DFT results

## Li3ScBi2 (space group I-42d)
HSE06 results
calculated least direct gap: 1.66 eV

## InAlSe3 (space group R3m)
HSE06 results
calculated band gap: 1.8 eV

## Ga2CrReO8 (space group Cmmm)
r²SCAN results
formation energy: -1.9 eV per atom

## tetragonal SrCd(O2)2 (space group I41/a, #88)
HSE06 results
volume: 14 Å³ per atom